Formula  Case  Method  Remark  Isotropic hyperfine constant A_iso of ¹¹⁵In [MHz]  A_min(¹¹⁵In) (hyperfine principal value of smallest magnitude) [MHz]  Principal value of A(¹¹⁵In) with the second-largest magnitude [MHz]  A_max(¹¹⁵In) (hyperfine principal value of largest magnitude) [MHz]
amorphous InGaZnO4 of low density (5.53 g/cm³)  In atom (neighbours O at 2.01, 2.06, 2.07 and 2.13 Å; nearest metal In at 3.18 Å; 3.41 Å from the defect) at an O vacancy (charge +1; the missing O was bonded to 1 In, 1 Ga and 1 Zn; nearest metals In at 2.3 Å, Zn at 2.3 Å, Ga at 2.6 Å, Zn at 3.2 Å and Zn at 3.4 Å)  HSE06 on r2SCAN geometries  not checked against measurements; a learned potential made the glass; it may ionize in a larger cell; this method's Ga and In couplings were 30 to 70% too small in two measured radicals; the isotropic part lacks core polarization  132  130  131  135